First-principles data

Crystal; Space group; Case; Functional; Remark; Result
amorphous In-Ga-Zn oxide (In:Ga:Zn = 5:1:3); -; O atom (bonded to 3 In and 1 Zn at 1.98 to 2.27 Å), defect-free, quenched sample 6; r²SCAN; "such values missed their lab check; a learned potential made the glass"; "oxygen-17 quadrupolar coupling C_Q -2.26 MHz; quadrupolar asymmetry 0.58"
the reaction CH3OH* → CH2OH* + H* on Mo(321) precovered with 6.3 Br per nm²; -; 1.11 nm² cell; RPBE//rev-vdW-DF2; "not checked against measurements; the layer rearranges into a higher form than its reference, and a lower one may exist"; energy of reaction with all species adsorbed separately 0.31 eV
amorphous indium-zinc oxide (2:1 In:Zn); -; "In atom (with a share of the trapped electrons; neighbours O at 2.05, 2.08 and 2.14 Å; nearest metal In at 2.78 Å; 5.04 Å from the defect) at interstitial H (charge -1; as a hydroxyl; nearest metals Zn at 2.4 Å, In at 2.5 Å, Zn at 2.8 Å, Zn at 2.8 Å and Zn at 2.9 Å)"; HSE06 ΔSCF on r²SCAN geometries; "not checked against measurements; a learned potential made the glass; it may ionize in a larger cell; metals trap two of the electrons, and in HSE06 such forms are almost never as stable as charge +1; includes a lasting rearrangement of the glass; without the cell's charged background, about 0.2 eV higher per unit of positive charge"; In 3d core-level binding energy shift relative to the In average in the defect-free film -0.07 eV
*SiHF2 → *SiHF + *F over Pt(111); -; -; RPBE//rev-vdW-DF2; -; activation energy (E_a) relative to the adsorbed reactant state 1.82 eV
amorphous phase of GeSe; -; reaction Ge-Ge + HF → Ge-F + H-Ge of one molecule with one Ge-Ge bond, single Ge–Ge bond (2.62 Å) chosen for a low TS energy, attacked Ge with 2 Se and 2 Ge neighbours, leaving Ge with 1 Se and 2 Ge neighbours at angles of 81° and 101° to the bond; r²SCAN on r²SCAN+rVV10 geometries; "barely checked against measurements; a learned potential made the glass; other bonds change too; probably about 0.2 eV too low, to judge by coupled cluster on molecules"; "E_TS (vs. free gas + empty glass) 1.04 eV; energy barrier relative to the most stable pre-reaction complex at the bond 0.68 eV"
the aqueous cleavage of the Si-N bond of SiF2-NH in the ring SiF2NH(SiH2NH) (a cluster model of silicon nitride) by HF with H3O⁺; -; 3 further explicit waters, etchant at 1 mol/L, its parts already together, associative path; ωB97M-V/SMD//B3LYP-D4; "this method missed its lab check; a structure keeps a stray imaginary mode"; electronic energy of the second transition state (Si–N bond breaking) with respect to the isolated reactants -147.2 kJ mol⁻¹
β-trisilicon tetranitride; -; point defect Pb_Si, charge -1, spin 1/2, about Cs symmetry, nucleus: Si with 4 N at 1.66 to 1.77 Å, 3.08 Å from the atom with the most spin, mean of 2 alike; HSE; "this charge is never the stable one; the isotropic part lacks core polarization"; "A_iso(²⁹Si) 5.38 MHz; anisotropic part b of the silicon-29 hyperfine interaction (where A∥ = a + 2b) -1.22 MHz"
hexagonal Ti2AlN; No. 194; vacancy-assisted Fe migration, substitutional on the Al site, paired with V_Al; r²SCAN; -; "magnetic moment of Fe at the transition state 2.83 μB; defect relaxation volume in the saddle-point configuration 0.5 Å3; nearest iron-titanium distance at the transition state 2.78 Å; nearest iron-aluminum distance at the transition state 2.88 Å"
InGaZnO4 (amorphous); -; "In atom (bonded to 5 O; 3.35 Å from the defect) at an O vacancy holding one H (charge -1; as H on metal; the missing O was bonded to 1 Ga and 3 Zn; nearest metals Zn at 1.6 Å, Zn at 1.8 Å, Ga at 1.9 Å, Zn at 2.0 Å and In at 3.4 Å)"; HSE06 on r²SCAN geometries; "such values missed their lab check, which had only other elements; a learned potential made the glass; metals trap two of the electrons, and in HSE06 such forms are almost never as stable as charge +1"; C_Q(¹¹⁵In) -136 MHz
rutile titania; No. 136; point defect Ta_Ti, charge 0, spin 1/2, about C2v symmetry, nucleus: Ti with 6 O at 2.00 to 2.03 Å, with the most spin; HSE; the defect's images may have set the spin's place; "site spin magnetisation (Voronoi-cell integration) 0.708 electrons; s-orbital spin population in the atom's PAW sphere 0.007 electrons; p-projected spin magnetization within the atom's PAW sphere 0.006 electrons; N_d↑ − N_d↓ in the atom's PAW sphere 0.688 electrons"
orthorhombic TiSi (titanium monosilicide); No. 62; Ca solute, Δμ_i ≤ 0 and vacancy E_f ≥ 0 as the only bounds on the rich limits, no limits from other compounds; RPBE on r²SCAN geometries; "the same calculation in r2SCAN missed its lab check; this route is in doubt"; "equilibrium activation energy for diffusion by the Si vacancy mechanism, relative to its most stable site (Ti-rich limit) 3.31 eV; Si-rich equilibrium activation enthalpy of diffusion via V_Si, with its most stable site as the zero of energy 7.74 eV"
InAlP2 (P-4m2) with Zn on 12.5% of the In sites (1.4×10²¹ cm⁻³); -; ordered alloy, periodic array of neutral dopants, at the undoped r2SCAN lattice, no spin-orbit coupling; r²SCAN; not checked against measurements; number of valence-band holes per acceptor 1
extra iron atom in fluorosilicate glass (SiOF) with F content of 7%; -; q = +1 e, averaged over the simulation cells; r²SCAN; the glass is a bond-switching model; "Bader charge of Fe at the migration saddle point 0.87 e; total magnetic moment at the transition state of migration 3 μB; Fe nearest-neighbor distance at the top of the migration barrier 2.10 Å; strain energy of the amorphous host at the migration saddle point 0.59 eV"
amorphous In-Ga-Zn-O (In:Ga:Zn = 10:1:1); -; In atom (bonded to 6 O at 2.10 to 2.36 Å), undefected host, quenched structure no. 6; HSE06 on r²SCAN geometries; "such values missed their lab check, which had only other elements; a learned potential made the glass"; C_Q(¹¹⁵In) 178 MHz
OH-covered a-HfO2 with 6.7 OH sites per nm²; -; "reaction O-AlMeCl* + H2O → O-AlCl(OH)* + CH4 (co-reactant's ligand exchange; following O-H* + AlMe2Cl → O-AlMeCl* + CH4; the grafted Al is bonded to one O and one OH of the surface), slab area 1.19 nm² per cell"; transition-state theory on RPBE//r²SCAN+rVV10; "r2SCAN+rVV10 missed its lab check on barriers; one patch of a glass that a learned potential made; the barrier may be largely the molecule's release from another site"; "log10(r/s⁻¹) per free site from the gas at 1 Torr and 100 °C -11.4; log10(r/s⁻¹) per free site from the gas at 1 Torr and 200 °C -8.7; log10(r/s⁻¹) per free site from the gas at 1 Torr and 300 °C -6.9; log10(r/s⁻¹) per free site from the gas at 1 Torr and 400 °C -5.7"
C; Fd-3m; Be on C's site next to Si on C's site, charge -1, spin 1/2, about C3v symmetry, nucleus: C with 3 C at 1.51 to 1.53 Å and 1 Be at 1.61 Å, 2.51 Å from the atom with the most spin, mean of 3 alike; r²SCAN on HSE06 geometries; in a test radical the isotropic part was over 25% off the all-electron value; "isotropic ¹³C hyperfine coupling constant 22.5 MHz; dipolar part of the ¹³C hyperfine interaction, (A∥ − A_iso)/2 8.13 MHz"
amorphous indium-gallium oxide (1:1 In:Ga); -; "O atom (of a hydroxyl; neighbours In at 2.17 Å (which has 6 O), In at 2.40 Å (5 O), In at 2.47 Å (6 O); H at 0.972 Å; 0.97 Å from the defect) at an O vacancy holding two H (charge +2; as one H on metal and a hydroxyl; the missing O was bonded to 2 In and 1 Ga; nearest metals Ga at 1.8 Å, In at 2.3 Å, In at 2.9 Å, In at 3.7 Å and Ga at 3.7 Å)"; r²SCAN; "such values missed their lab check; a learned potential made the glass"; "oxygen-17 quadrupolar coupling C_Q -5.90 MHz; quadrupolar asymmetry 0.60"
amorphous In-Ga-Zn-O (In:Ga:Zn = 3:2:1); -; O atom (neighbours Ga at 1.82 Å (which has 4 O), In at 2.15 Å (6 O), In at 2.35 Å (6 O), In at 2.52 Å (7 O)), defect-free, melt-quenched sample 4, broadened by 1 eV, energy scale aligned to the experimental peak of ZnO; LAK with a full core hole on r²SCAN geometries; "not checked against measurements; a learned potential made the glass"; "maximum cross-section σ_max of the 1st of 3 O K-edge absorption peaks 1.17 Mb; peak absorption cross section at the oxygen K edge (2nd peak out of 3) 0.62 Mb; O K-edge XANES intensity at the top of peak 3 of 3 (as a cross section) 0.53 Mb"
*CH2CH(CH2)O → *CH2CH(CH)O + *H over Ir(100); -; -; rev-vdW-DF2; this method missed its lab check; activation energy (E_a) relative to the adsorbed reactant state 0.62 eV
Ga2O3 (amorphous); -; "Ga atom (bonded to 4 O; 3.06 Å from the defect) at interstitial H (charge +1; as a hydroxyl; nearest metals Ga at 2.4 Å, Ga at 2.5 Å, Ga at 3.0 Å, Ga at 3.1 Å and Ga at 3.2 Å)"; LAK on r²SCAN geometries; "such values missed their lab check; a learned potential made the glass"; gallium-71 quadrupolar coupling C_Q -15.0 MHz
amorphous In-Ga-Zn oxide (In:Ga:Zn = 1:3:6); -; "Zn atom (bonded to 5 O; 3.51 Å from the defect) at an O vacancy (charge +2; the missing O was bonded to 1 Ga and 2 Zn; nearest metals Zn at 2.3 Å, Zn at 2.4 Å, Ga at 2.5 Å, Zn at 2.9 Å and Ga at 3.0 Å)"; LAK on r²SCAN geometries; "such values missed their lab check; a learned potential made the glass"; ⁶⁷Zn quadrupole coupling constant (C_Q) -24.2 MHz
SiO2 (amorphous, surface OH: 4.1 nm⁻²); -; "band of the O-H stretch of hydrogen-bonded OH bonded to Si (the 2nd highest in wavenumber of 3 such; one mode per cell) at the reacting site after the step O-H* + SiMe3(NEt2) → O-SiMe2(NEt2)* + CH4, supercell cross-section 1.5 nm²"; rev-vdW-DF2; "one small patch, and a learned potential made the glass; the product may have lower forms"; mean length of the bonds involved in the stretch 0.995 Å
TiN(111) terminated by a full O layer occupying the next N lattice sites, with one O in three bearing H; -; "reaction O-H* + Si2Cl6 → O-Si(SiCl3)Cl2* + HCl (first ligand exchange; SiCl3 = trichlorosilyl), periodic surface cell, 0.93 nm²"; r²SCAN+rVV10; -; "difference in zero-point energy between the transition state and the adsorbed state -0.02 eV; zero-point vibrational contribution to the energy of the activated complex, relative to the separated reactants -0.01 eV; ZPE(adsorbed state before reaction) − ZPE(separated reactants) 0.02 eV; zero-point energy correction to the reaction energy from the separated reactants to the separated products -0.12 eV"
the intermediate in the aqueous oxidation of the Si-Si bond of SiF-Si at a corner of a ten-atom cage cut from silicon and capped with H, as on a (111) face (a cluster model of silicon) by HO2⁻; -; "3 further explicit waters, etchant at 1 mol/L, multistep oxidation; at this point: with the bond whole"; B3LYP-D4/C-PCM; -; length of the Si–Si bond to the leaving group 2.341 Å
cubic BN (boron nitride); No. 216; point defect Mn_B, spin magnetic moments of 2 and 1 μB in charge states +2 and +1, respectively; HISS + one-dimensional multiphonon theory with HSE06 coupling; "other routes probably dominate; such values missed their lab check badly, and real capture can be far faster"; direct NMP hole capture cross section, 300 K, charge state +1 4.1e-22 cm²
Ir atom inserted into amorphous TiO2; -; net charge +1, Fermi energy at midgap, cell average over ground-state sites; PBEsol on r²SCAN geometries; "not checked against measurements; a learned potential made the glass"; "heat of solution relative to bulk Ir 1.36 eV; solution energy relative to a free iridium atom -7.02 eV"
amorphous In-Ga-Zn-O (In:Ga:Zn = 1:1:2); -; "12 non-hydroxyl O atoms (those within 4 Å of the defect) at interstitial H (charge -1; as a hydroxyl; nearest metals Ga at 2.3 Å, Ga at 2.4 Å, In at 2.8 Å, In at 2.8 Å and Zn at 2.9 Å)"; r²SCAN; "not checked against measurements; a learned potential made the glass; it may ionize in a larger cell; metals trap two of the electrons, and in HSE06 such forms are almost never as stable as charge +1; includes a lasting rearrangement of the glass; without the cell's charged background, about 0.2 eV higher per unit of positive charge"; average initial-state O 1s core-level binding energy shift relative to the same atoms in the defect-free structure -0.05 eV
gaseous pyrrole; -; -; binary-encounter-Bethe (BEB) theory on G0W0 levels//ωB97X-D3(BJ); not checked against measurements; "total electron-impact ionization cross section at 10 eV 0.471 Å²; total electron-impact ionization cross section at 12 eV 1.18 Å²; total electron-impact ionization cross section at 15 eV 2.34 Å²; total electron-impact ionization cross section at 20 eV 4.78 Å²; total electron-impact ionization cross section at 30 eV 8.45 Å²; total electron-impact ionization cross section at 50 eV 11.5 Å²"
Si(100)-(2×1), with one H on each dimer atom; -; "etch step F2(g) → F (on the site's neighbour Si) + F (on the site's own Si), with the surface's Si-Si parted (the first reaction of F2 near the Si-Si dimer bond of (*Si)2(*SiH)SiH; doped with As; As in place of a subsurface Si, two bonds from the site), 1.18 nm² cell"; r²SCAN+rVV10; "a state is metallic, and so sensitive to the k-mesh; for very heavy doping, and the dopant's effect is uncertain by about 0.1 eV"; change in the slab's outward dipole per simulation cell from the unreacted surface to the products before desorption -0.15 e Å
CuAl; C2/m; interstitial N next to a vacancy of Al, vacancy on the 4i Al site whose nearest neighbor is Cu at 2.50 Å, cell with β = 125°; RPBE + defect scattering theory; "not checked against measurements; only metastable, as the same atoms are lower as a pair"; direction-averaged residual resistivity per atomic percent in the dilute limit 28.0 μΩ cm per at.%
cubic ZrC (zirconium monocarbide); No. 225; vacancy-assisted Ni migration, at a C lattice site with a paired C vacancy, rich limits bounded by the pure elements or by spontaneously forming vacancies, no competing compounds included; r²SCAN; "this method missed its lab check; diffusion in real samples may be far faster"; "activation energy of diffusion with equilibrium vacancies, Zr-rich 2.54 eV; activation energy of diffusion with equilibrium vacancies, C-rich 3.68 eV"
aqueous Mo-O scission with HF as the etching species (MoO2(OH)-OMoO2OH cluster for MoO3); -; 1 M etchant, no further explicit water, pathway beginning with the metal binding the incoming group; ωB97M-V/C-PCM//B3LYP-D4; "this method missed its lab check; the change with temperature is unreliable; the metal has fewer neighbors than in many solids, so may react far more easily than its film; the metal may hold too few waters; ωB97M-V's barriers on metals are below measured ones; forms with a further bridge, which can be much lower, were left out"; common logarithm of the transition-state theory (TST) rate per bond per second in 1 molar etchant at 80 °C 5.6